DFT results

HSE06 ΔSCF on r²SCAN+rVV10 geometries gives an O atom (in C11H20O2; bonded to C, and to Si of the surface; accepting an H bond from O) of reacted 2,2,6,6-tetramethyl-3,5-heptanedione (enol) (inserted into a surface Si-N bond) on amorphous Si₃N₄ slab terminated by NH₂ (4.3 nm⁻²) and NH (4.3 nm⁻²) (coverage 0.43 per nm²) (remark: not checked against measurements; one small patch, and a learned potential made the glass; the surface is metastable, as it has a lower form; other products may be lower) a core-level O 1s binding-energy shift (relative to O bonded to C in gaseous Hthd) of -1.31 eV.